crystal	system	functional	remark	quadrupole coupling C_Q of ⁶⁷Zn [MHz]	field-gradient asymmetry η
low-density a-InGaZnO4 (ρ = 5.53 g/cm³)	Zn atom (bonded to 4 O; 2.39 Å from the defect) at interstitial H (charge -1; as a hydroxyl; nearest metals Zn at 2.4 Å, Zn at 2.6 Å, In at 2.8 Å, Zn at 3.2 Å and In at 3.3 Å)	r2SCAN	such values missed their lab check; a learned potential made the glass; metals trap two of the electrons, and in HSE06 such forms are almost never as stable as charge +1	12.4	0.73